First-principles data

AgCu5I6 (Pm) by PBE → shear modulus (VRH average) 12.20 GPa, Young's modulus (Voigt–Reuss–Hill average) 32.85 GPa